wurtzite AlN with Sc replacing Al at the 180° domain wall on (21-30), IDB* wall with one kink per 2.5 unit cells, moving by kink propagation, q = 0, wall area per defect 82 Å²
functional: LDA on r2SCAN+rVV10 geometries
remark: not checked against measurements
binding energy of the defect to the domain wall, positive for attraction: 0.090 eV
abs(E_domain 1 − E_domain 2) of the defect: 0.000 eV